Calculated properties

monoclinic CsCu$_{2}$Cl$_{2}$I (P2$_{1}$/m)
functional: DFT-PBEsol
volume: 27.8 Å³ per atom

monoclinic K$_{2}$AlRhSeS$_{3}$ (Cm), (1,1) superlattice
functional: HSEsol
calculated E$_{g}$: 2.30 eV

trigonal ordered Hf$_{2}$In$_{0.5}$Ga$_{0.5}$C (P-3m1), (3,3) superlattice
functional: DFT-PBEsol
enthalpy of formation: -0.77 eV per atom

TaS2 (R-3m)
functional: r²SCAN+rVV10
density of electronic states g(E) within roughly 0.4 eV on either side of the Fermi level: 0.458 states/eV per atom

rhombohedral Rh$_{2}$PtTi$_{2}$Al$_{2}$ (R3m), (1,1) superlattice
functional: DFT (LDA)
remark: doubtful: it includes the strain energy of another functional's geometry
enthalpy of formation: -0.90 eV per atom

tetragonal MoRh (P4/mmm)
functional: DFT (r2SCAN)
volume: 14.5 Å³ per atom

ZnSbP (R3m)
functional: AM05
density of electronic states g(E) within roughly 0.4 eV on either side of the Fermi level: 0.304 states/eV per atom

Y4AlGaSn4 (Pmmn), 2 + 2 superlattice
functional: DFT (r2SCAN)
crystal density: 6.038 g/cm3
⟨d$_{NN}$⟩: 2.969 Å
unit-cell parameter a: 6.766 Å
b-axis length: 8.965 Å
cell parameter along the c axis: 8.407 Å
average distance d$_{avg}$ from Ga to the 8 nearest atoms: 3.057 Å